Calculated properties

Q: What does r2SCAN+rVV10 give for Ba3Y3MgSe8 (space group R-3m)?
A: The resistivity times mean free path along worst axis is 50.1 ×10⁻¹⁶ Ω m².

Q: What does r²SCAN give for Zn4Pd4Mg3 (space group I4/mmm, no. 139)?
A: The resistivity times mean free path along worst axis is 14.3 ×10⁻¹⁶ Ω m².

Task: estimate the r²SCAN result for VNbTi (space group P4/nmm, no. 129).
Answer: resistivity times mean free path along worst axis 32.9 ×10⁻¹⁶ Ω m²

Q: What does r2SCAN+rVV10 give for VBSe3 (space group R-3, no. 148)?
A: The resistivity times mean free path along worst axis is 43.7 ×10⁻¹⁶ Ω m² and the spin polarisation of current is 47 %.